Calculated properties

We ran rMS-RPBEl on AuPdYMg(110) (space group F-43m, no. 216) (d_slab = 9.6 Å) (remark: doubtful: it includes the strain energy of another functional's geometry) and found that its surface energy is 0.96 J/m².